Within r2SCAN, the Al vacancy on Al-terminated CsCl-type OsAl(111) (ideal cut, lowest-energy termination) (remark: not checked against measurements; its lowest form is Os vacancy plus Os on Al's site; this ideal face wouldn't be stable in equilibrium; uses lower magnetic states in which it wasn't relaxed) is found to have an effective formation energy (against the bulk, stoichiometric crystal at 300 °C) of -0.13 eV.
Within r2SCAN, interstitial Zr in ZrSi2 [Cmcm] (remark: not checked against measurements) is found to have an effective formation energy (stoichiometric crystal at 300 °C) of 6.26 eV and a binding energy (positive if they attract) (Zr on Si's site and Si interstitial) of 0.63 eV.
an adsorbed silicon atom on the Ni/Si-terminated (110) facet of Ni$_3$Si in the cubic L1_2 phase (ideal cut, lowest-energy termination) was studied in PBEsol (remark: not checked against measurements), where its effective formation energy (against the bulk, stoichiometric crystal at 300 °C) equals 1.11 eV.
the Si monovacancy on C49 TiSi$_2$(110) with Si termination (top atoms shifted to the lowest form found in the cut's own cell) was studied in RPBE (remark: not checked against measurements; uses lower magnetic states in which it wasn't relaxed; this form of the face wouldn't be stable in equilibrium), where its effective formation energy (against the bulk, stoichiometric crystal at 300 °C) equals -0.17 eV.
Zr(ads) on the CuAl$_2$-type Zr$_2$Si(211) surface (Si/Zr termination) (ideal cut, lowest-energy termination) was studied in RPBE (remark: not checked against measurements; uses lower magnetic states in which it wasn't relaxed; this ideal face wouldn't be stable in equilibrium), where its effective formation energy (against the bulk, stoichiometric crystal at 300 °C) equals 0.96 eV.
the Rh adatom on Si-terminated MnP-type RhSi(001) (ideal cut, lowest-energy termination) was studied in r2SCAN (remark: not checked against measurements; its lowest form is Si vacancy plus Si adatom plus Rh adatom; may depend on the cell's size; may not be converged with the cell's size; this ideal face wouldn't be stable in equilibrium), where its effective formation energy (against the bulk, stoichiometric crystal at 300 °C) equals 0.21 eV.
the Sc vacancy on the Sc-terminated (111) surface of CsCl-type ScAl (ideal cut, lowest-energy termination) was studied in RPBE (remark: not checked against measurements; uses lower magnetic states in which it wasn't relaxed; this ideal face wouldn't be stable in equilibrium), where its effective formation energy (against the bulk, stoichiometric crystal at 300 °C) equals 0.32 eV.
the Al vacancy on the Al/Zr-terminated (001) surface of CrB-type ZrAl (ideal cut) was studied in r2SCAN (remark: not checked against measurements; may include the magnetism of the slab's underside; this ideal face wouldn't be stable in equilibrium), where its effective formation energy (against the bulk, stoichiometric crystal at 300 °C) equals 0.63 eV.
Si_Hf-V_Hf pair in hafnium disilicide (HfSi$_2$) [Cmcm, no. 63] was studied in r2SCAN (remark: this method missed its lab check on diffusion in compounds), where its effective formation energy (stoichiometric crystal at 300 °C) equals 2.33 eV.
Within RPBE, a La interstitial in Al$_2$La [Fd$\bar{3}$m, no. 227] (remark: not checked against measurements; its lowest form is La on Al's site plus Al interstitial) is found to have an effective formation energy (stoichiometric crystal at 300 °C) of 3.78 eV and a binding energy (positive if they attract) (La on Al's site and Al interstitial) of 0.81 eV.
Si(ads) on the Fe$_2$P-type Pd$_2$Si(11$\bar{2}$1) surface (Pd/Si termination) (top atoms shifted to the lowest form found in the cut's own cell) was studied in PBEsol (remark: not checked against measurements; the crystal distorts easily, so it may depend on the cell), where its effective formation energy (against the bulk, stoichiometric crystal at 300 °C) equals 0.84 eV.
the Y adatom on Al-terminated D019 Al3Y(10-11) (ideal cut, lowest-energy termination) was studied in PBEsol (remark: not checked against measurements; its lowest form is Y on Al's site plus Al adatom; this ideal face wouldn't be stable in equilibrium), where its effective formation energy (against the bulk, stoichiometric crystal at 300 °C) equals 1.26 eV.